Simulation summary

According to HSE06, In5AlAs2P4 in No. 1 ((010) plane strained biaxially by +1%, remaining dimensions unchanged) has a calculated bandgap energy of 1.36 eV.
At the r2SCAN level, Cd6SnS3Se4 in Cm (-1% biaxial strain in the (001) plane) shows a N(E) within ~0.4 eV of EF of 0.050 states/eV per atom, an energy relative to the unstrained structure of 1.934 meV/atom and a ⟨σ∥⟩ (tension positive) of -1.219 GPa.
At the HSE06+D3 level, Ar (argon) in No. 166 shows a B0 of 3 GPa. In experiments on Ar (fcc, Fm-3m), the bulk modulus is 2.7 GPa.
At the rVV10 level, C6H8Ga2O4 in No. 2 shows a Hill shear modulus of 10.17 GPa, a VRH Young's modulus of 27.23 GPa and a Poisson's ratio (Hill) of 0.339.